First-principles data

[r2SCAN+rVV10] amorphous SiOₓ with x = 1.75 (modelled as Si40O70), reaction Si-Si + NH3 → Si-NH2 + H-Si of one molecule with one Si-Si bond, at one 2.32 Å bond picked as typical, with the attacked Si bonded to 3 O and 1 Si, and the leaving Si to 2 O and 2 Si at angles of 106°, 106° and 117° to the bond, with the molecule beside it, before it reacts (remark: the glass is a bond-switching model; other bonds change too): partial charge of the attacked silicon from Bader analysis = 2.36 e, Bader charge q(Si) of the leaving atom = 1.80 e, net Bader charge on the reacting molecule's N = -1.41 e, Bader effective charge of the H atom that undergoes transfer = 0.50 e
[r2SCAN+rVV10] Hf2Si2O5N2 (amorphous), reaction Si-O + H2 → Si-H + H-O of one molecule with one Si-O bond, at one 1.64 Å bond picked for a low transition state, with the attacked Si bonded to 3 O and 1 N, and the leaving O to 1 Si and 2 Hf at angles of 90° and 138° to the bond, with the molecule beside it, before it reacts (remark: a learned potential made the glass): partial charge of the attacked silicon from Bader analysis = 3.18 e, Bader charge q(O) of the leaving atom = -1.52 e, Bader effective charge of the attacking H atom from the molecule = 0.00 e, Bader effective charge of the H atom that undergoes transfer = 0.00 e